crystal  symmetry  system  method  remark  result
α-quartz SiO2  P3221  B on Si's site next to S on O's site, charge 0, C1 symmetry, local vibrational mode: the 2nd highest of 4  r²SCAN  its lab check passed, but had no case like this  change in harmonic wavenumber when the defect's boron-11 atom is replaced by boron-10 31.7 1/cm; ¹⁶O → ¹⁸O isotope shift of the harmonic frequency for an O atom 1.38 Å from the defect B atom -15.6 1/cm
reaction Ta(N(CH3)2)2(NH2)* → Ta(N(CH3)2)(NH2)* + N(CH3)2* on N-terminated ε-TaN(10-11)  -  -  rev-vdW-DF2  this method puts whole depositions too far uphill  reaction energy relative to isolated adsorbed species, without coadsorbate interactions -0.34 eV
an isolated pair of neutral Cs and Hg atoms  -  lowest electronic state found, relative to the separate atoms  scalar-relativistic r²SCAN  not checked against measurements  interatomic potential at 0.4 Å 9220.4 eV; interatomic potential at 0.45 Å 6468.6 eV; interatomic potential at 0.5 Å 4696.3 eV; interatomic potential at 0.6 Å 2630.0 eV; interatomic potential at 0.7 Å 1528.0 eV; interatomic potential at 0.8 Å 932.9 eV
gas-phase reaction Al(CH3CH(CH2)CH3)2(N(CH3)2) → AlH(CH3CH(CH2)CH3)(N(CH3)2) + CH3C(CH2)CH3  -  -  r²SCAN-D4//PBE0-D3(BJ)  the same calculation in ωB97M-V missed its lab check  ΔHr(T = 298 K) 104.2 kJ/mol
Pt  Fm3̄m  substitutional Te solute on the Pt site at a coherent (111) twin boundary  RPBE on r²SCAN geometries  not checked against measurements  ΔE_seg (site adjacent to the fault plane, nearest position, negative = segregation favored) -0.140 eV
OH-terminated amorphous Ta₂O₅ (4.7 OH nm⁻²)  -  reaction O-H* + HfCp(OMe)3 → O-Hf(C5H5)(OMe)2* + MeOH (HfCp(OMe)3 = (cyclopentadienyl)trimethoxohafnium), 1.27 nm² periodic slab model  r²SCAN+rVV10  this method missed its lab check on barriers; includes a rearrangement of the surface; one patch of a glass that a learned potential made; the slab has a lower form  reaction barrier from the adsorbed state 0.63 eV
OH-terminated amorphous Al₂O₃ (7.2 OH nm⁻²)  -  reaction [C4H7O2]* + Mo(CO)6 → [C4H7O2]Mo(CO)5* + CO at a full inhibitor layer of butanoic acid (bound by nPrCOOH + OH* → C4H7O2* + H2O; 4.5 per nm²), less one molecule per cell,, 1.11 nm² periodic slab model  r²SCAN+rVV10  not checked against measurements; an unconfirmed saddle; one patch of a glass that a learned potential made; the reference layer relaxed to a lower form; the slab has a lower form  ΔE‡ relative to the separated reactants 0.75 eV; reaction barrier from the adsorbed state 1.64 eV
OH-terminated amorphous HfO₂ (6.7 OH nm⁻²)  -  reaction O-H* + HfCp(NMe2)3 → O-Hf(C5H5)(NMe2)2* + HNMe2 (HfCp(NMe2)3 = (cyclopentadienyl)tris(dimethylamido)hafnium) at a full inhibitor layer of butanethiol (bound by BuSH + OH* → C4H9S* + H2O; 3.3 per nm²), 1.19 nm² supercell, gas pressure 10 Pa  transition-state theory on HSE06-D3(BJ)//r²SCAN+rVV10  not checked against measurements; one patch of a glass that a learned potential made; with estimated vibrations  log10 of the net rate per site in s⁻¹ at 150 °C, for this reaction in the absence of competing ones -12.4; log10 of the net rate per site in s⁻¹ at 250 °C, for this reaction in the absence of competing ones -10.7; log10 of the net rate per site in s⁻¹ at 350 °C, for this reaction in the absence of competing ones -9.5